Calculated properties

Formula	Symmetry	Functional	Mn 3d orbital occupancy per atom	Occupied Mn 3d band center relative to the valence band maximum [eV]	Pt 5d orbital occupancy per atom	Occupied Pt 5d band center relative to the valence band maximum [eV]	S 3p orbital occupancy per atom	Occupied S 3p band center relative to the valence band maximum [eV]
monoclinic Mn1 Pt1 S4	C2/m	r2SCAN+rVV10	5.2	-3.63	8.2	-4.38	4.5	-3.43